DFT results

LAK on r²SCAN geometries predicts that an O atom (bonded to 1 In, 1 Ga and 2 Zn; 2.92 Å from the defect) at an O vacancy holding one H (charge +1; as H on metal; the missing O was bonded to 2 Ga and 2 Zn; nearest metals Zn at 1.7 Å, Ga at 1.7 Å, Ga at 2.3 Å, Zn at 2.6 Å and Zn at 3.6 Å) in am-InGaZnO4 (remark: such values missed their lab check; a learned potential made the glass) has a quadrupole coupling C_Q of ¹⁷O of 3.11 MHz.